Computed values

rev-vdW-DF2 run on bare Ru(0001), ordered monolayer of the phosphonic acid C6H2F5O3P (R-PO(OH)2 → RPO3H* + ½ H2, R = pentafluorophenyl), 2.65 molecules per nm², 1 per cell finished: mean number of bonds to the surface = 3 per molecule, mean bond length from the molecule's O to the surface's Ru = 2.23 Å